Computed values

A tellurium dopant on an arsenic site in In3Ga2P4As [I-4m2] (site fraction 1/5) was studied in r2SCAN, where its unit-cell parameter a equals 4.085 Å, its length of lattice vector c equals 29.18 Å, its average distance from the dopant site to its 4 nearest neighbors equals 2.839 Å and its volumetric strain based on volume per atom equals 1.727 %.
Ba3SrCa2 [P4/mmm] was studied in r2SCAN, where its average DOS within approximately ±0.2 eV of the Fermi level equals 1.619 states/eV per atom.
Neutral antisite rhodium on the platinum sublattice in RhPt3Al4 [R3] (32 atoms per supercell, pure elements as reference) was studied in MS-B86bl (remark: doubtful: it includes the strain energy of another functional's geometry), where its ΔE_f equals 0.26 eV.
A sheet of Zr3TiSe8 [R-3m] (2 layers) was studied in HISS (remark: doubtful: this k-mesh is coarse for a metal), where its E_vac − E_CBM equals 5.26 eV.
Lu6IrO12 [R-3] was studied in r2SCAN, where its Debye temperature (elastic) equals 391.0 K.
Within PBEsol, a (10-10) slab of Pt2In3 [P-3m1] (7.9 Å thick film) is found to have an average DOS within approximately ±0.2 eV of the Fermi level of 0.333 states/eV per atom.
Within PET-OMat-S (machine-learned potential), a (110) slab of VMn2As [Fm-3m] (16.0 Å thick film) is found to have a surface energy per unit area of 1.74 J/m^2.
A neutral Y-on-Ga antisite in YAu2Ga2 [I4/mmm] (25-atom cell) was studied in LDA, where its average DOS within approximately ±0.4 eV of the Fermi level equals 0.426 states/eV per atom.
Within LDA, a (11-20) slab of KCuTe [P-6m2] (6.6 Å thick film) (remark: doubtful: it includes the strain energy of another functional's geometry) is found to have a surface energy per unit area of 0.44 J/m^2.
Pd substituting for Au (next to 7 Ag, 3 Au and 2 Sn) in Au5Ag5Sn2 [C2/m] (1 in 15) was studied in PET-MAD-S 1.6 (machine-learned potential), where its ΔE_sub equals -0.40 eV.
Neutral helium in an interstitial position in K2FeO6I [Fm-3m] (cell size N_atoms = 40) was studied in HSE06 (remark: not the ground state), where its calculated largest E_g near the Fermi energy equals 1.691 eV, its calculated energy separation between the highest filled and lowest empty states equals 1.691 eV, its net μ_spin per cell equals 20 μ_B and its largest local spin magnetic moment μ_spin equals 4.189 μ_B.
A (100) slab of PuOCl [P4/nmm] (9.8 Å thick film) was studied in PBEsol+U+SOC (remark: doubtful: differences from other cells or methods may come from unequal k-meshes, smearings or other settings), where its magnetic moment equals 1.54 Bohr magnetons per atom.
Within r2SCAN, a niobium dopant on a tantalum site in TaFeGe [P63mc] (site fraction 1/12) is found to have an average DOS within approximately ±0.4 eV of the Fermi level of 0.430 states/eV per atom, a spin polarisation near the Fermi level of -35.07 %, a net μ_spin per cell of 18.58 μ_B and a largest local spin magnetic moment μ_spin of 1.900 μ_B.
A sheet of GeP [R3m] (1 layer) was studied in HSE06+BSE, where its E_B of the lowest-lying direct exciton equals 0.499 eV and its lowest dipole-allowed exciton energy equals 2.458 eV.
ZrTiI4 [Cm] was studied in r2SCAN+D3(BJ), where its average spacing between adjacent layers equals 7.367 Å.
Within TPSS, a neutral Cu interstitial in MgGa2HfO6 [R3] (40-atom cell, from the pure elements) (remark: doubtful: it includes the strain energy of another functional's geometry) is found to have a ΔE_f of 5.24 eV.
BaPdTe [I41md] was studied in HSE06, where its electron effective mass m* equals 0.19 mₑ.
Within mTASK, a lead dopant on a manganese site in quadruple perovskite YMn3Al4O12 (site fraction 1/6) (remark: not the ground state; doubtful: the cells may be in different spin or electronic states, so their differences needn't come from the stated change) is found to have a net μ_spin per cell of 21 μ_B.
Within HSE06, BaSrNiH4 [Cmcm] is found to have an avg. distance from Ba to its 8 NNs of 2.689 Å.
A neutral nitrogen monovacancy in PtNiC6N6 [Fm-3m] (cell size N_atoms = 28) was studied in r2SCAN, where its average outward breathing displacement of the defect's nearest neighbours equals -0.117 Å and its maximum change in position of a host atom equals 0.129 Å.
LaHS2 [P21/m] was studied in BLYP (remark: doubtful: it includes the strain energy of another functional's geometry), where its heat of formation equals -1.44 eV per atom.
The (100) surface of Mg6AuGa [I4/mmm] (7.4 Å film) was studied in PBEsol, where its surface energy per unit area equals 0.70 J/m^2.
Within OFR2, an antimony dopant on a germanium site (site 3 of 3) in Si6Ge5Sn [P-4m2] (site fraction 1/20) (remark: doubtful: it includes the strain energy of another functional's geometry) is found to have a ΔE_sub of 0.93 eV.
An aluminum dopant on a zinc site in RuZn4 [I4/m] (site fraction 1/20) was studied in HSE06, where its ΔE_sub equals -0.68 eV.
Within HSE06+D3, a two-dimensional structure of TeS2 [C2] (thickness of 4 layers) is found to have a nearest-neighbor distance averaged over all atoms of 2.175 Å, a vertical distance between the top and bottom atoms of 14.38 Å and an average spacing between adjacent layers of 4.281 Å.
A sulfur dopant on an oxygen site in Cu3BiO4 [Pm-3n] (site fraction 1/16) was studied in HISS, where its average DOS within approximately ±0.4 eV of the Fermi level equals 0.304 states/eV per atom.
A (110) slab of La4AgAl [P4/mmm] (8.2 Å thick film) was studied in vdW-DF-cx, where its work function equals 2.50 eV.
A lead dopant on an aluminum site in GaAl2P2As [I-4m2] (5.56% Pb-doped) was studied in r2SCAN, where its unit-cell parameter a equals 3.933 Å, its length of lattice vector c equals 16.71 Å, its average distance from the dopant site to its 4 nearest neighbors equals 2.676 Å and its volumetric strain based on volume per atom equals 1.561 %.
A (10-10) slab of Cu2Si [P-62m] (21.9 Å thick film) was studied in HISS, where its calculated band-gap energy equals 0.00 eV.
A two-dimensional structure of ZrSSe [P2/m] (thickness of 2 layers) was studied in r2SCAN+D3(BJ), where its energy of cleavage equals 0.36 J/m^2.
Within MACE-MPA-0 (machine-learned potential), Ba4Cu8Te5Se3 [Pm] is found to have a heat of formation of -0.80 eV per atom.
Within HSE06, a (110) slab of CdSnHg2Se4 [Pmn21] (11.4 Å thick film) is found to have an E_vac − E_CBM of 3.64 eV.